Simulation summary

Compound & Symmetry & Method & Remark & Formation energy [eV/atom] \\
\hline
Zn3TiSc2 & Cmmm & HSE06 & - & -0.3 \\
InAlPBi & Pmc21 & r2SCAN & - & -0.2 \\
BaSrLa4Zn2O10 & I422 & r2SCAN+D3(BJ)-ATM & - & -3.1 \\
CaNi2PtAl2 & Cmmm & PBEsol & - & -0.7 \\
ordered Mg0.5Zn0.5S & I41/amd & MACE-MPA-0 (machine-learned potential) & - & -1.0 \\
AlCuPtIr & Pmmm & HSE06 & - & -0.6 \\
NbCaO3 & R-3c & SevenNet-0 (machine-learned potential) & - & -2.8 \\
Nb2Zr3HfN6 & P-6m2 & SCAN+rVV10 & - & -1.8 \\
Pd3Te2 & R32 & PBEsol & - & -0.4 \\
Sr4SeS5 & Cm & r2SCAN & - & -1.8 \\
PbPdPt & C2/m & r2SCAN & - & -0.2 \\
ScAs3Te6 & R3m & vdW-DF-cx & - & -0.3 \\
Hg3BeS4 & I-42m & PBEsol & - & -0.4 \\
Hf5Ni & P4/mmm & PBEsol & - & -0.1 \\
TiAgNaRb2Se4 & C222 & PET-MAD-S 1.6 (machine-learned potential) & - & -1.3 \\
Mo2NbTa3C6 & P3m1 & TPSS & - & -0.4 \\
Cs2Rb2CdP2 & R-3m & r2SCAN & - & -0.5 \\
Na2MgSiS4 & I-42m & MACE-MPA-0 (machine-learned potential) & - & -1.1 \\
La2Ag2SiAl & P3m1 & PBEsol & - & -0.4 \\
AuAg2LiNa2C6 & C2 & BLYP & - & 0.0 \\
Ga3AlBa4O10 & Fmm2 & LDA & doubtful: it includes the strain energy of another functional's geometry & -2.6 \\
Zn2Mg2SSe3 & R3m & r2SCAN+D3(BJ)+SOC & - & -1.2 \\
Zr2AgGa & P4/mmm & SOGGA & - & -0.4 \\
Zn4CuPt & C2/m & HSE06 & - & -0.3 \\
PbBaF6 & R-3 & PBEsol+D3(BJ) & doubtful: it includes the strain energy of another functional's geometry & -2.7 \\
YMg2N & R-3m & SCAN+rVV10 & - & -0.4 \\
Zn4BeS4Se & Imm2 & PBEsol & - & -0.8 \\
In5LiCa & P4/mmm & MS1 & doubtful: it includes the strain energy of another functional's geometry & -0.3 \\
AgNiIr10 & I4/mmm & r2SCAN+rVV10 & - & 0.1 \\
GaNi2Pd & P4/mmm & r2SCAN & - & -0.3 \\
Pd5Ru & P-62m & SevenNet-l3i5 (machine-learned potential) & - & 0.1 \\
Zn3BeS4 & P-4m2 & WC & - & -0.9 \\